Calculated properties

When the SnGeTe₂ (010) surface [#8] (8.6 Å thick film) is calculated with DFT (PBEsol), the calculated band gap is 0.48 eV.
We ran DFT (PBEsol) on silver antimony ditelluride [#166] and found that its density of states within about 0.2 eV of the Fermi level is 0.267 states/eV per atom and its mean Fermi velocity is 7.177 10⁵ m/s.